Computed values

1. V2SiMoC4 in P3m1, -1.5% biaxial strain in the (0001) plane, other dimensions held: PET-MAD-S 1.6 (machine-learned potential) (remark: without LO-TO splitting) ω_max(Γ) 813 1/cm